DFT (r2SCAN) gives orthorhombic VBeLiO4 (I212121) an atomic volume of 9.8 Å³/atom.